Simulation summary

Compound & Space group & Method & Incompressibility [GPa] \\
\hline
CuNi$_3$Al$_4$ & Cmmm, #65 & DFT (PBEsol) & 163 \\